crystal & symmetry & case & theory & remark & result \\
\hline
loss of one Br atom from adsorbed TiNBr2 to the N/Ti-terminated TiN(100) surface, leaving TiNBr* and Br* & - & - & harmonic transition-state theory on RPBE//rev-vdW-DF2 & the saddle has no imaginary mode on a rigid slab & log10 k_f(200 °C) in s⁻¹ -1.0; log10 k_f(300 °C) in s⁻¹ 1.4; log10 k_f(400 °C) in s⁻¹ 3.1; log10 k_b (s⁻¹ per site, unit coverages) at 300 °C 8.8 \\
amorphous oxide with a metal composition of In:Ga:Zn = 5:1:6 & - & Zn atom (bonded to 4 O; 3.39 Å from the defect) at an O vacancy holding one H (charge +1; as H on metal; the missing O was bonded to 3 In; nearest metals In at 2.1 Å, In at 2.3 Å, In at 2.6 Å, In at 2.9 Å and In at 3.3 Å) & r2SCAN & such values missed their lab check; a learned potential made the glass & ⁶⁷Zn NMR quadrupolar coupling parameter C_Q 24.9 MHz; η (EFG) 0.29 \\
O2 adsorbed on an α-cristobalite SiO2(101) slab carrying 4.9 Si-CH3 per nm² & - & non-dissociative adsorption, θ = 0.61 nm⁻² & r2SCAN+rVV10 & at best metastable, as a reacted form is lower in r2SCAN+rVV10 & adsorbate net charge from Bader analysis -0.01 e; change in vacuum level on adsorption 0.01 eV; absolute Hirshfeld spin moment of the adsorbate 1.97 μ_B \\
reaction CCHCHCHCC* + O* → CCCHCHCC* + OH* on the Mo(111) surface & - & - & rev-vdW-DF2 & this method missed its lab check & energy barrier measured from the isolated adsorbed reactants 1.39 eV \\
clean monoclinic HfO2(-111) substrate after F2 adsorption & - & coverage 0.76 per nm², reacted: split into 2 × F (on Hf), 1 F-F bond opened & RPBE-D3//r2SCAN+rVV10 & not checked against measurements & reactive chemisorption energy, gas-phase reference (negative = exothermic) -3.19 eV \\
copper dialuminide & I4/mcm, tetragonal & Mg diffusion by exchange with a vacancy, substitutional on the Al site, paired with an Al vacancy, chemical potentials limited by the elemental phases or spontaneous vacancy formation, competing compounds neglected & optB86b-vdW on r2SCAN geometries & the same calculation in r2SCAN missed its lab check; an upper bound; diffusion in real samples may be far faster & activation energy of diffusion with equilibrium vacancies, Cu-rich 1.60 eV; activation energy of diffusion with equilibrium vacancies, Al-rich 1.84 eV \\
layered hexagonal Al0.67Sc0.33N doped with 16.7 cat% La, held flat & - & fully relaxed Al24Sc16La8N48 supercell, one special quasi-random structure & PBEsol & not checked against measurements & a-axis lattice constant 3.619 Å; c lattice parameter 4.470 Å \\
bare Rh(111) & - & surface Rh atom (bonded to H and 9 Rh, and to B of the adsorbate; 0.1 Å above the adsorbate-free surface's top heavy atom; one of 3 alike) beside intact adsorbed BH3, coverage 1.01 per nm² & r2SCAN ΔSCF on r2SCAN+rVV10 geometries & its lab check passed, but had no case like this & binding energy of the Rh 3d5/2 photoemission line (zero at the Fermi level, calibrated using one measured line) 307.18 eV; E_B(Rh 3d5/2) − E_B(substrate Rh 3d5/2) -0.03 eV; initial-state part of BE(Rh 3d5/2) − BE(substrate Rh 3d5/2) -0.21 eV; final-state term of ΔE_B(Rh 3d5/2) relative to the substrate peak 0.18 eV \\